formula	case	theory	remark	reactive adsorption energy from the gas (negative if exothermic) [eV]
SiH(NMe2)3 adsorbed on bare Pd(111)	coverage 0.95 per nm², reacted: split into SiC6H18N3 (on Pd) and H (on Pd), 1 Si-H bond opened	r2SCAN+rVV10	this method missed its lab check; other products may be lower	-3.27
hexafluorobutadiene on a clean Al(111) surface	coverage 0.91 per nm², reacted: split into 2 × F (on Al) and C4F4 (on Al), 2 C-F bonds opened	vdW-DF2	the same calculation in r2SCAN+rVV10 missed its lab check; the product may have another structure in this method; other products may be lower	-5.83
HBr/anatase TiO₂(001) adsorption system with a bare substrate	coverage 0.78 per nm², reacted: split into Br (on Ti) and H (on O), 1 Br-H bond opened	ωB97M-V//r2SCAN+rVV10	not checked against measurements; the real surface's reconstruction is left out; the surface is metastable, as it has a lower form; other products may be lower	-2.20
hexafluoroacetylacetone (enol) adsorbed on fluorinated bixbyite In2O3(111), with 3.4 bridging F per nm²	coverage 0.56 per nm², reacted: split into C5HO2F6 (on In) and H (on O), 1 O-H bond opened	RPBE-D3//r2SCAN+rVV10	not checked against measurements; other products may be lower	-1.03
Zr(NEtMe)4 adsorbed on Ge(100)-(2×1), with one OH and one H on each dimer, and every OH on the same side of the row	coverage 0.39 per nm², reacted: ZrC12H33N4 (with H from the surface, on O)	ωB97M-V//r2SCAN+rVV10	not checked against measurements; other products may be lower	-2.79
Ti(NMe2)4 adsorbed on GaN(0001), with OH on three in four of the top Ga atoms and H2O on the rest	coverage 0.95 per nm², reacted: TiC8H25N4 (with H from the surface, on O)	RPBE-D3//r2SCAN+rVV10	not checked against measurements; the slab has an unscreened polarization field; the surface is metastable, as it has a lower form; other products may be lower	-1.21
bis(ethylcyclopentadienyl)ruthenium on pristine ruthenium (0001)	coverage 0.99 per nm², reacted: its Ru on 3 Ru, 4 of its C on 1 Ru, 1 of its H on 1 Ru, rearranged, and in the adsorbate 4 Ru-C and 1 C-H bonds opened and 1 Ru-H bond formed	rev-vdW-DF2	the same calculation in r2SCAN+rVV10 missed its lab check; other products may be lower	-3.51
O₃ on clean Nb(110)	coverage 0.81 per nm², reacted: split into 3 × O (on Nb), 2 O-O bonds opened	r2SCAN+rVV10	this method missed its lab check	-17.34
WCl₅ adsorbate on a hydroxylated Y₂O₃(111) surface (bixbyite structure) with a bridging OH coverage of 3.1 per nm²	coverage 0.52 per nm², reacted: split into WCl4 (on O and Y) and Cl (on Y), 1 W-Cl bond opened	HSE06-D3//r2SCAN+rVV10	not checked against measurements; other products may be lower	-5.37
atomic N adsorbed on hydroxylated MgO(111), with 13.1 bridging OH per nm²	coverage 1.09 per nm², reacted: NH (with H from the surface, on O)	ωB97M-V//r2SCAN+rVV10	not checked against measurements; other products may be lower	-2.03
bare m-HfO₂(001) with adsorbed HCOOH	coverage 0.95 per nm², reacted: split into CHO2 (on Hf) and H (on O), 1 O-H bond opened	rev-vdW-DF2//r2SCAN+rVV10	the surface is metastable, as it has a lower form; other products may be lower	-2.95
acetylacetone (enol) adsorbed on bare 4H-SiC(11-20)	coverage 0.93 per nm², reacted: split into C5H7O2 (on C and Si) and H (on C), 1 O-H bond opened and 1 C-C bond formed	r2SCAN+rVV10	this method missed its lab check; other products may be lower	-5.28
TaCl5 adsorbed on bare Ti(0001)	coverage 0.84 per nm², reacted: split into TaCl3 (on Ti) and 2 × Cl (on Ti), 2 Ta-Cl bonds opened	vdW-DF2	the same calculation in r2SCAN+rVV10 missed its lab check; other products may be lower	-5.90
HBr adsorbed on bare IrO2(110)	coverage 0.83 per nm², reacted: split into Br (on Ir) and H (on O), 1 Br-H bond opened	RPBE	the same calculation in r2SCAN+rVV10 missed its lab check; the thin slab distorts	-2.24
SiHCl₃ on clean Pt(111)	coverage 0.94 per nm², reacted: split into SiCl3 (on Pt) and H (on Pt), 1 Si-H bond opened	vdW-DF2	the same calculation in r2SCAN+rVV10 missed its lab check; other products may be lower	-1.34
ZrCp(NMe2)3 adsorbed on fluorinated rutile SnO2(110), with 4.7 terminal F and 4.7 bridging F per nm²	coverage 0.78 per nm², reacted: its Zr on 2 F, rearranged, and in the adsorbate 5 Zr-C bonds opened and 1 C-N bond formed	r2SCAN+rVV10	not checked against measurements; electrons probably enter the slab's conduction band, so it's sensitive to the cell and method; depends on the slab's thickness; other products may be lower	-3.02
W(CO)₆ on clean Cu(100)	coverage 0.99 per nm², reacted: split into WC5O5 (on Cu) and CO (on Cu), 1 W-C bond opened	r2SCAN+rVV10	this method missed its lab check; other products may be lower	-2.53
InMe3 adsorbed on fluorinated rutile GeO2(110), with 5.6 terminal F and 5.6 bridging F per nm²	coverage 0.93 per nm², reacted: split into InC2H6 (on F) and CH3F (with F from the surface, unbound), 1 In-C bond opened	r2SCAN+rVV10	not checked against measurements; depends on the slab's thickness; other products may be lower	-1.55
GaMe3 adsorbed on fluorinated α-Al2O3(0001), with 5.1 terminal F and 5.1 bridging F per nm²	coverage 0.73 per nm², reacted: split into GaC2H6 (on F) and CH3 (on Al), 1 Ga-C bond opened	r2SCAN+rVV10	not checked against measurements; other products may be lower	-1.85